Simulation summary

| formula | symmetry | system | experiment | method | remark | result |
|---|---|---|---|---|---|---|
| Ru(0001), with a quarter layer of O in hcp hollows (2×2) | - | reaction Pt(MeCp)Me3 → Pt(MeCp)Me2* + Me* (dissociative adsorption), 1.01 nm² cell | - | r²SCAN+rVV10 | - | TS bond length of the Pt–C bond that is cleaved 2.38 Å; νi(TS), lower bound 322 cm^-1 |
| m-HfO2(-111), clean surface | - | etch step CH3Cl(g) → CH3 (on 1 O) + Cl (on 1 Hf) (CH3Cl breaking its C-Cl bond), 1.31 nm^2 surface supercell | - | transition-state theory on HSE06-D3(BJ)//r²SCAN+rVV10 | not checked against measurements | log10 of the rate per vacant site in s⁻¹ for barrier crossing from the gas phase, 1 Torr and 250 °C -5.2; log10 of the rate per vacant site in s⁻¹ for barrier crossing from the gas phase, 1 Torr and 600 °C -2.3; log10 of the first-order rate constant in s⁻¹ for reaction of the adsorbed reactant at 25 °C -11.4; log10 of the first-order rate constant in s⁻¹ for reaction of the adsorbed reactant at 250 °C -1.1; log10 of the first-order rate constant in s⁻¹ for reaction of the adsorbed reactant at 600 °C 4.4 |
| bare W(110) | - | dicarbonyl(methylcyclopentadienyl)(nitrosyl)molybdenum adsorbed, 1.13 nm² cell | - | rev-vdW-DF2//r²SCAN+rVV10 | this method missed its lab check on desorption; the adsorbed molecule has a nearly broken bond | energy change on adsorption of the intact molecule (negative if bound) -6.22 eV |
| aqueous cleavage of the Si-O bond of Si(OH)2(O⁻)-OSiH3 (a cluster model of SiO2 in an alkali) by HF | - | with 3 extra explicit water molecules and 1 M etchant, via an associative route | - | ωB97M-V/SMD//B3LYP-D4 | this method missed its lab check | reactant complex (RC) electronic energy relative to infinitely separated reactants -108.1 kJ mol⁻¹; electronic energy of the first transition state (Si-F bond formation) relative to the separated reactants -89.4 kJ mol⁻¹; ΔE_elec of the intermediate (adduct) vs. separated reactants -104.3 kJ mol⁻¹; electronic energy ΔE of the second TS (rupture of the Si–O bond) measured from the separated reactants -65.7 kJ mol⁻¹; electronic energy of the post-reactive complex measured from the reactants at infinite separation -87.2 kJ mol⁻¹ |
| Ru(EtCp)2 adsorbed on bare NiAl(110) | - | molecularly adsorbed at 1.08 per nm² | - | vdW-DF2 | the same calculation in r2SCAN+rVV10 missed its lab check | E_slab+ads − E_slab − E_ads,free -0.79 eV |
| wurtzite ZnO alloyed with Mg at 50% of cation sites, with Mg filling contiguous (0001) planes in turn | - | fully relaxed Zn24Mg24O48 supercell | - | r²SCAN | the same calculation in r2SCAN+rVV10 missed its lab check | basal-plane high-frequency permittivity ε∞,11, 3 ∥ c 3.46; electronic dielectric constant along [0001] 3.40 |
| bare α-Al2O3 (0001) substrate | - | surface Al atom (bonded to H and 3 O; 0.6 Å above the adsorbate-free surface's top heavy atom) beside reacted AlHMe2 (split into CH3Al (on O), H (on Al) and CH3 (on Al)), surface coverage 0.73 nm⁻² | - | PBEsol ΔSCF on r²SCAN+rVV10 geometries | its lab check passed, but had no case like this; other products may be lower | ΔEB(Al 2p3/2) relative to the substrate line -0.72 eV |
| reaction TiO(g) + e⁻ → Ti⁺(g) + O⁻(g) + e⁻ | - | - | - | B2GP-PLYP-D3(BJ)//ωB97X-D3(BJ) | not checked against measurements | thermochemical threshold at 0 K 12.30 eV |
| gas-phase reaction NbBr4 → NbBr3 + Br | - | - | - | a collision-limit estimate on CCSD(T)//PBE0-D3(BJ) | not checked against measurements | common logarithm of an upper bound on the high-pressure-limit rate constant in s⁻¹ at 200 °C -19.7; common logarithm of an upper bound on the high-pressure-limit rate constant in s⁻¹ at 300 °C -13.2; common logarithm of an upper bound on the high-pressure-limit rate constant in s⁻¹ at 400 °C -8.6 |
| Ni4LaB | P6/mmm | - | a = 5.122, c = 6.99 Å (298 K) | r²SCAN | - | lattice parameter a 5.075 Å; c-axis length 6.929 Å |
| YAu2 | I4/mmm | (111) top surface, current along [1-10], single crystal with fully diffuse surfaces | - | r²SCAN + a Boltzmann size-effect model | not checked against measurements; its bulk resistivity comes from a calculation that missed its lab check | resistivity at 295 K for a film thickness of 5 nm 30.9 uOhm cm; resistivity at 295 K for a film thickness of 10 nm 21.6 uOhm cm; resistivity at 295 K for a film thickness of 20 nm 16.6 uOhm cm |
| Mo_Si defect 4.9 Å beneath the Ni/Si-terminated (111) surface of NiSi | - | crystal axes b, a, c in order of increasing length | - | rev-vdW-DF2 | - | Mo height above the topmost atoms of the clean surface -4.50 Å; deviation of the molybdenum atom from the regular lattice position 0.49 Å; minimum Mo–Ni interatomic distance 2.44 Å; minimum Mo–Si interatomic distance 2.59 Å; AIM atomic charge q_Mo 0.64 e; maximum relaxation distance of any host atom 0.61 Å |
| Si3Ge (P-4m2) with Bi on 12.5% of the Ge sites (1.5×10²¹ cm⁻³) | - | ordered alloy, periodic array of neutral dopants, at the undoped r2SCAN lattice, no spin-orbit coupling | - | LAK on r²SCAN geometries | the same calculation in HSE06 missed its lab check | calculated energy gap change of the dopant-free host with an equal number of excess electrons in a homogeneous neutralizing background 0.001 eV |
| gaseous WOBr3 | - | name: tribromooxotungsten | - | ωB97M-V//ωB97X-D3(BJ) | not checked against measurements | IP_vert 8.32 eV; adiabatic IP 7.96 eV; vertical electron affinity 2.34 eV; electron affinity (adiabatic) 2.70 eV; E(neutral) − E(anion) at the anion's equilibrium geometry 2.98 eV |
| the gas-phase ligand exchange Rh(acac)(cod) + Si2H6 → RhH(cod) + CH3C(O)CHC(CH3)OSiH2SiH3 | - | acac: acetylacetonate, cod: 1,5-cyclooctadiene | - | r²SCAN-D4//ωB97X-D3(BJ) | not checked against measurements | heat of reaction ΔH at 298 K 160.3 kJ mol⁻¹ |
| gaseous TaClBr⁺ | - | triplet, cation of: bromochlorotantalum | - | PBE0-D3(BJ)//ωB97X-D3(BJ) | the singlet is spin-contaminated, so the true gap is probably about twice this | E(singlet) − E(triplet) 0.21 eV |
| dissociative electron capture by gaseous AlH2Br to give AlH2 + Br⁻ | - | - | - | r²SCAN-D4//ωB97X-D3(BJ) | not checked against measurements | thermochemical threshold at 0 K 1.05 eV |
| α-cristobalite SiO2(101) with 4.9 single silanols per nm² | - | reaction O-TaCl4* + SiH4 → O-TaHCl3* + SiH3Cl (ligand swap with a co-reactant; following O-H* + TaCl5 → O-TaCl4* + HCl; the grafted Ta is bonded to one O and one OH of the surface), 1.63 nm² cell | - | transition-state theory on RPBE//r²SCAN+rVV10 | not checked against measurements | log₁₀ of the rate of crossing the barrier from the gas, per free site, in s⁻¹, at p = 1 Torr and T = 100 °C -7.7; log₁₀ of the rate of crossing the barrier from the gas, per free site, in s⁻¹, at p = 1 Torr and T = 200 °C -5.3; log₁₀ of the rate of crossing the barrier from the gas, per free site, in s⁻¹, at p = 1 Torr and T = 300 °C -3.8; log₁₀ of the rate of crossing the barrier from the gas, per free site, in s⁻¹, at p = 1 Torr and T = 400 °C -2.7 |
| monoclinic (P21/c) ZrO2 with N on 3.12% of the anion sites and compensating vacancies on 1.56% of the O sites | - | clamped to the polar phase's (111) plane at 0% biaxial strain, in its own lowest orientation, Zr32O61N2 cell | - | GGA-PBEsol | not checked against measurements; the monoclinic phase is strongly distorted | pseudocubic short-axis length 5.091 Å; intermediate pseudocubic lattice constant 5.183 Å; longest pseudocubic lattice parameter 5.388 Å |
| cleavage of the Ge–O bond in GeH3-OH by aqueous HF | - | with 3 extra explicit water molecules and 1 M etchant, via an associative route | - | ωB97M-V/SMD//B3LYP-D4 | this method missed its lab check | Gibbs free energy barrier at 25 °C (largest rise from the reactants or any preceding minimum) 65.6 kJ mol⁻¹; log10(k_Eyring/s⁻¹) per bond at 25 °C with 1 mol/L etchant 1.3; log10 k_Eyring (second order, per bond, k in L mol⁻¹ s⁻¹, dilute limit, 25 °C) 1.3 |
| gaseous (cyclopentadienyl)tris(dimethylamido)titanium (TiCp(NMe2)3) | - | Ti atom (bonded to 3 N and 5 C), one molecule in free space | - | RPBE ΔSCF on r²SCAN+rVV10 geometries | less sure for a transition metal in a compound | Ti 2p3/2 core-level shift with respect to Ti bound to 4 Cl atoms in gaseous TiCl4 -4.06 eV |
| Cl-terminated Si(100)-(2×1) (one Cl per dimer atom) | - | C atom (in C2H4O; bonded to H, O and C, and to Si of the surface) of reacted MeCHO (inserted into a surface Si-Si bond), surface coverage 0.85 nm⁻² | - | PBEsol ΔSCF on r²SCAN+rVV10 geometries | not checked against measurements; other products may be lower | core-level C 1s binding-energy shift (relative to C bonded to H, O and C in gaseous MeCHO) -3.10 eV |
| Zn/Si co-doped rocksalt AlN with 25% Zn and 25% Si on the cation sites | - | stress-free, Al24Zn12Si12N48 SQS supercell, one configuration | - | HSE06 on r²SCAN+rVV10 geometries | the same calculation in r2SCAN+rVV10 missed its lab check | ΔE vs. wurtzite (B4) 563.5 meV per formula unit |
| aqueous-phase [Ge(H2PO4)(OH)3(H2O)] | - | trigonal bipyramidal, singlet, ligand bound by 1 phosphoryl O, protonated at phosphoryl O ×2; ligand, in any protonation state: phosphate | - | ωB97M-V/SMD//B3LYP-D4 with no outer waters | - | HOMO eigenvalue -11.178 eV; LUMO energy level (E_LUMO, potentially a diffuse state) 0.428 eV; continuum solvation free energy ΔG_solv -177.2 kJ mol⁻¹; μ 16.38 D |
| AlRu | Pm-3m | Zr substituting for Al | - | r²SCAN | not checked against measurements | ΔEf relative to the most stable Zr site (Ru-rich limit set by E_f = 0 for a native defect) 0.00 eV; ΔEf relative to the most stable Zr site (Al-rich limit set by E_f = 0 for a native defect) 0.00 eV; relative formation energy of Zr (most stable site = 0) at chemical potentials midway between the two limits 0.00 eV |
| clean TiN(100) | - | MoCl5 adsorbed on a full inhibitor layer of 1,2,4-triazole (bound by triazole → C2H2N3* + ½ H2; 5.6 per nm²), less one molecule per cell,, simulation cell cross-section 1.78 nm² | - | rev-vdW-DF2//r²SCAN+rVV10 | not checked against measurements | energy change on adsorption of the intact molecule (negative if bound) -1.34 eV |
| CH3NH2* → CH3* + NH2* on Si-terminated TaSi2(10-12) | - | - | - | harmonic transition-state theory on rev-vdW-DF2 | this method missed its lab check on barriers | log10 kf(200 °C) in s⁻¹ -2.2; log10 kf(300 °C) in s⁻¹ 0.8; log10 kf(400 °C) in s⁻¹ 3.0; log10 of the reverse rate coefficient in s⁻¹ per surface site at 300 °C, for unit coverages of the reacting species -10.2; log10 γ at 300 °C, γ = reaction probability per gas-surface collision -7.7 |
| reaction TiF4(g) + 3/2 Si2Cl6(g) + 9/2 H2(g) → TiSi2(s) + SiF4(g) + 9 HCl(g) | - | - | - | r²SCAN+rVV10//rev-vdW-DF2 | this method missed its lab check, putting depositions too far uphill | reaction energy from total electronic energies 5.75 eV; ΔG at 200 °C with each gas at 1 bar 3.72 eV; ΔG at 300 °C with each gas at 1 bar 3.31 eV; ΔG at 400 °C with each gas at 1 bar 2.89 eV |
| bare TiN(100) compared with a-Si3N4 terminated by 4.3 NH2 and 4.3 NH groups per nm² | - | initial uptake of bis(ethylcyclopentadienyl)ruthenium after the inhibitor trimethoxy(propyl)silane (100 Pa; a layer with a one-molecule gap in each cell wherever it stays), under 10 Pa of precursor | - | transition-state theory on r²SCAN+rVV10 (no better than guessing on published processes) | this method missed its lab check on sticking probabilities; first steps on ideal surfaces, not a film's selectivity; one patch of a glass that a learned potential made; the slab has a lower form; this approach missed its lab check on selectivity | log₁₀(r(TiN(100))/r(Si3N4)), T = 150 °C 18.3 |
| fluorinated monoclinic ZrO2(-111), with 18.0 F per nm² | - | etch step *ZrF5 + HF(g) → *ZrF5-F + H (on 1 O) (HF splitting its H-F bond), supercell cross-section 1.33 nm² | - | r²SCAN+rVV10 | the surface is metastable, as it has a lower form; so low a frequency is only rough | lower bound on the wavenumber of the unstable (imaginary) mode at the TS 55 cm^-1 |
| bilayer-stepped 4H-SiC(0001), otherwise H-saturated | - | reaction GeH4(g) → GeH3* + H* (dissociative adsorption; GeH3 goes to the C atom and H to the Si atom) at an atom of a step's edge and a top atom bonded to it (bare C and bare Si), periodic surface cell, 2.62 nm² | - | r²SCAN+rVV10 | - | ZPE(TS) − ZPE(adsorbed state) -0.01 eV; ZPE(TS) − ZPE(separated reactants) 0.04 eV; zero-point energy correction to the adsorption energy before reaction 0.05 eV; difference in zero-point energy between the product and the separated reactants (product minus reactants) 0.11 eV |
| beta-Si3N4 | P63/m | C on N's site next to interstitial H, charge 0, Cs symmetry | - | RPBE at r²SCAN's lattice | - | bond length r(C–H) in the defect centre 1.111 Å |